Within HSE06 + SOC, electrons in the conduction band of ordered ZnSe<sub>0.2</sub>S<sub>0.8</sub> in I-4m2 is found to have a thermoelectric power (TEP) at 600 K with doping of 1e+18 per cubic centimetre of -371 μV K⁻¹, a thermoelectric power (TEP) at 600 K with doping of 1e+19 per cubic centimetre of -184 μV K⁻¹ and a thermoelectric power (TEP) at 600 K with doping of 1e+20 per cubic centimetre of -58 μV K⁻¹.